First-principles data

Q: What does M05 give for monoclinic strontium tungstate (#13)?
A: The computed band gap is 5.84 eV.

Task: estimate the DD-r2SCANH result for monoclinic mercury(II) cyanamide (#14) (-1.5% biaxial strain in the (001) plane).
Answer: computed band gap 3.65 eV

Q: What does revPBE0 give for Ga2AlB2As5 (P1) (Cm order with 42% unlike pairs)?
A: The computed band gap is 1.96 eV.

Task: estimate the LDA result for C4H10O (P1).
Answer: computed band gap 5.76 eV

Q: What does GFN1-xTB (tight binding) give for rhombohedral SiGe4 (#166) (at 4.5 GPa) (remark: doubtful: the gap is so narrow that the bands may be crossed or inverted)?
A: The computed band gap is 0.05 eV.
In the lab, Ge0.8Si0.2 (alloy, Fd-3m) at ambient pressure shows a band gap of 0.86 eV (single crystal).

Task: estimate the PBEsol+SOC result for SrMnP (P4/nmm) (at 1.5 GPa).
Answer: computed band gap 0.00 eV

Q: What does MGGAC give for tetragonal intermetallic ZrIr6Al (#123) (+1% uniaxial strain along [001])?
A: The computed band gap is 0.00 eV.

Q: What does GW (G0W0 from PBE) give for CO2 (Pa-3) (at 1.5 GPa)?
A: The computed band gap is 10.62 eV.

Q: What does LDA give for orthorhombic Cd6MgZnS6Se2 (#42)?
A: The computed band gap is 0.90 eV.

Q: What does BLYP give for HfCo7 (P-6m2)?
A: The computed band gap is 0.00 eV.

Q: What does v2-sregTM give for tetragonal strontium scandium oxide (Sr2Sc2O5) (#123)?
A: The computed band gap is 1.94 eV.

Q: What does M08-SO give for ilmenite-type cadmium metastannate?
A: The computed band gap is 5.63 eV.
In the lab, it shows a band gap of 3.07 eV (ilmenite).

Q: What does optB88-vdW give for Na2CdZnF6 (Fm-3m)?
A: The computed band gap is 3.03 eV.

Q: What does r²SCAN give for rhombohedral intermetallic Ag3Cu3Al (#160)?
A: The computed band gap is 0.00 eV.

Task: estimate the PBE0 result for orthorhombic K2Cu2STe (#38).
Answer: computed band gap 3.12 eV

Task: estimate the PBEsol+DMFT result for hexagonal intermetallic Pt3Ni (#194) (at 8 GPa).
Answer: computed band gap 0.00 eV

Q: What does SCC-DFTB+LJ (tight binding) give for C18H12N2S2 (C2)?
A: The computed band gap is 3.05 eV.

Task: estimate the GGA-PBEsol result for orthorhombic NaAsF4 (#31).
Answer: computed band gap 3.85 eV

Q: What does r²SCAN give for cubic strontium niobium fluoride (SrNbF6) (#225) (-3.6% uniaxial strain along [110])?
A: The computed band gap is 0.00 eV.

Q: What does DD-PBE0 give for monoclinic magnesium aluminum phosphide (Mg3Al2P4) (#15)?
A: The computed band gap is 1.87 eV.

Q: What does SCAN give for rhombohedral CsBrF2 (#166) (remark: doubtful: it relaxed to a cell whose proportions differ from the given one's by over 8%)?
A: The computed band gap is 3.71 eV.

Q: What does HISS give for rhombohedral niobium tin platinum telluride (NbSnPtTe6) (#146) (+2% biaxial strain in the (0001) plane)?
A: The computed band gap is 0.00 eV.

Q: What does GGA-PBEsol give for tetragonal intermetallic Np2Pd2In (#127) (remark: not the ground state)?
A: The computed band gap is 0.00 eV.

Q: What does r²SCAN give for cubic molybdenum zinc oxide (Mo2ZnO4) (#227) (+1.5% uniaxial strain along [110], other dimensions held)?
A: The computed band gap is 0.00 eV.